Simulation summary

Q: What does PBEsol give for AgCu3O2 (R-3m, No. 166) (remark: doubtful: the cell and its end members may not have kept one structure)?
A: The enthalpy of mixing ΔH_mix from the Pn-3m end members Cu2O and Ag2O is -27.30 meV per atom.